| Compound | Space group | System | Functional | Remark | Result |
|---|---|---|---|---|---|
| nitrogen substituting for oxygen together with added hydrogen near the amorphous HfO₂/amorphous InGaZn₄O₇ interface | - | depth in a-InGaZn₄O₇ = 6.7 Å, relative to interface 1 | r²SCAN | one site in one model; one charge is only metastable; the glass itself may hold the carrier; the passivant doesn't stay bonded at the defect; includes a wider rearrangement of the stack; an unsure charge correction; its depth differs with its charge; the same calculation in HSE06 missed its lab check | trap energy E_T − E_V for the +5/+4 transition, with respect to the a-InGaZn₄O₇ valence band 2.10 eV |
| AlN | - | C_N–S_N complex, charge +1, spin 1/2, about Cs symmetry, nucleus: Al with 4 N at 1.88 to 1.90 Å, 4.76 Å from the atom with the most spin, mean of 2 alike | HSE06 | the isotropic part lacks core polarization | a_iso(²⁷Al) 3.74 MHz; ²⁷Al anisotropic hyperfine constant b (A∥ = a + 2b) 1.02 MHz |
| an O vacancy near the interface of Al2O3 on Si(001) | - | 0.5 Å into the amorphous Al2O3 from interface 2, the lower (001) face of Si against Al2O3, at a site bonded to 1 Al + 1 Si | HSE06 | one site in one model; one charge is only metastable; includes a wider rearrangement of the stack; this method missed its lab check | E_t − E_v (+1/0), Si -1.05 eV; (+1/0) charge transition level below the CBM of Si 2.18 eV; trap energy E_T − E_V for the +1/0 transition, with respect to the a-Al₂O₃ valence band 2.33 eV; thermodynamic transition level (+1/0), energy below the conduction band minimum of amorphous Al₂O₃ 3.11 eV |
| TMS-functionalized α-cristobalite SiO₂(101) with 2.4 O-TMS and 2.4 OH per nm² | - | surface C atom (bonded to 3 H, and to S of the adsorbate; 1.0 Å below the adsorbate-free surface's top heavy atom) beside reacted SF4 (split into CH3F3S (with CH3 from the slab, with no bond to the surface) and F (on Si)), surface coverage 0.61 nm⁻² | r2SCAN ΔSCF on r2SCAN+rVV10 geometries | its lab check passed, but had no case like this; one of several forms of this termination; other products may be lower | C 1s core ionization energy (relative to the vacuum level of the surface with no adsorbate, calibrated using one experimental peak) 290.44 eV |
| RhSi | #198 | B20 structure, loaded in tension along [110] under uniaxial stress | r²SCAN | - | volume change at 1% tensile strain 0.4 %; volume change at 2.5% tensile strain 0.9 %; volume change at 5% tensile strain 1.9 %; volume change at 7.5% tensile strain 2.9 %; volume change at 10% tensile strain 3.9 %; volume change at 10.8% tensile strain 4.2 % |
| H:InP(001)-2×2 | - | reaction Zn(CH3)2(g) + H* → ZnCH3* + CH4(g) (exchange with a surface group; the molecule's C atom bonds to the surface group's H atom, and the rest of the molecule stays on the surface) at a surface P atom, one H per dimer, 1.39 nm² cell | rev-vdW-DF2//r2SCAN+rVV10 | not checked against measurements | energy of desorption of the gaseous product 0.14 eV |
| amorphous In-Ga-Zn oxide (In:Ga:Zn = 1:4:1) | - | O atom (bonded to 2 Ga and 1 Zn; to 2 Ga and 2 Zn without the defect; 2.71 Å from the defect) at interstitial H (charge -1; as a hydroxyl; nearest metals Ga at 2.5 Å, Ga at 2.5 Å, Ga at 2.7 Å, Ga at 2.9 Å and Zn at 2.9 Å) | r²SCAN | not checked against measurements; a learned potential made the glass; metals trap two of the electrons, and in HSE06 such forms are almost never as stable as charge +1; includes a lasting rearrangement of the glass; without the cell's charged background, about 0.2 eV higher per unit of positive charge; with the core hole its sign may differ | initial-state chemical shift of the O 1s binding energy from its mean in the defect-free film -0.10 eV; initial-state O 1s core-level shift (CLS) from the same atom's binding energy in the pristine structure -0.63 eV |
| splitting of the Si–Cl bond in Si(SiH₃)₃–Cl (a cluster mimicking Si after halogen-based etching) by molecular water under aqueous conditions | - | +2 explicit H2O, pure H2O, associative | DLPNO-CCSD(T)/CBS//B3LYP-D4 plus ωB97M-V/SMD solvation | this method missed its lab check | effective activation Gibbs energy at 25 °C (maximum rise above the lowest preceding minimum, reactants included) 48.1 kJ mol⁻¹; decadic logarithm of the Eyring–Polanyi rate per bond in s⁻¹ at 25 °C in neat water 4.4 |
| wurtzite GaN with Be on 8.33% of the cation sites and Ge on 8.33% of the cation sites | - | stress-free, one quasi-random Ga40Be4Ge4N48 cell, uniform polarization reversal through the layered hexagonal structure | LDA | not checked against measurements | polarisation switching barrier 448.2 meV per formula unit; end-point energy difference of the switching path (final minus initial) at fixed dopant arrangement -0.9 meV per formula unit; switched charge density along c divided by two (P_s) 139.1 μC cm⁻² |
| cassiterite (SnO₂) | - | Nb_Sn–Zn_Sn complex, minimum-energy configuration at every charge state | HSE06 | not checked against measurements | hydrostatic strain-induced shift in formation energy for charge state q = -1 at ΔV/V = -1.5%, with E_F at the valence band maximum -5 meV; hydrostatic strain-induced shift in formation energy for charge state q = -1 at ΔV/V = +1.5%, with E_F at the valence band maximum -3 meV; strain-induced shift in formation energy under -2% in-plane biaxial strain on (001), q = -1, E_F = E_VBM 36 meV; strain-induced shift in formation energy under +2% in-plane biaxial strain on (001), q = -1, E_F = E_VBM -63 meV; E_form(ε = -1%) − E_form(ε = 0), uniaxial σ ∥ [100], q = -1, E_F = E_V, lowest-energy orientation 7 meV; E_form(ε = +1%) − E_form(ε = 0), uniaxial σ ∥ [100], q = -1, E_F = E_V, lowest-energy orientation -3 meV |
| Zr(cyclo[C(CH2)CHCHCHCH])(CH3O)(MeCp)(CH3) adsorbed on Si-terminated ZrSi2(021) (axes c < a < b) | - | - | r2SCAN+rVV10//rev-vdW-DF2 | the same calculation in rev-vdW-DF2 missed its lab check | formation energy referenced to solid Zr and gas-phase CH₄, H₂O and H₂ 11.67 eV |
| Nb substituting for one Co atom at a depth of 0.9 Å in Co/Si-terminated CoSi(100) | - | - | RPBE on rescaled rev-vdW-DF2 geometries | the same calculation in rev-vdW-DF2 missed its lab check on pure metals | E_seg (vs. equivalent site 4.3 Å deep, negative when this site is preferred) -1.53 eV |
| aqueous cleavage of the Si-H bond of SiF3-H by F⁻ with NH4⁺ | - | associative route in 1 M pre-associated etchant with 3 extra explicit solvent waters | ωB97M-V/C-PCM//B3LYP-D4 | this method missed its lab check; the change with temperature is unreliable | log10(k_Eyring/s⁻¹) per bond at 80 °C with 1 mol/L pre-associated etchant 2.4 |
| surface reaction CH₃CH₂OH_ads → CH₂CH₂OH_ads + H_ads on Rh(111) with 3.0 × 10¹⁴ cm⁻² of preadsorbed PF₃ | - | slab cell with a surface area of 1.01 nm² | r2SCAN+rVV10//rev-vdW-DF2 | not checked against measurements; the slab's lower magnetic state isn't used | energy change of the surface reaction, each species adsorbed on its own -0.11 eV |
| CH₂CH(CH₂)NC(CH₃)NC(CH₂)CH₂ on Al-terminated NiAl(100) | - | - | optB88-vdW//rev-vdW-DF2 | the same calculation in rev-vdW-DF2 missed its lab check | reaction energy to form it from the gases CH₄, NH₃ and H₂ 4.19 eV |
| In-Ga-Zn oxide (amorphous, 2:1:2 metal atomic ratio) | - | O atom (bonded to 1 Ga and 3 Zn; 3.07 Å from the defect) at an O vacancy (charge +2; the missing O was bonded to 1 In and 3 Zn; nearest metals Zn at 1.9 Å, Zn at 2.4 Å, Zn at 2.4 Å, In at 2.6 Å and Zn at 3.1 Å) | LAK on r2SCAN geometries | such values missed their lab check; a learned potential made the glass; the sign means little, as η is near 1 | ¹⁷O quadrupolar coupling constant C_Q 2.57 MHz |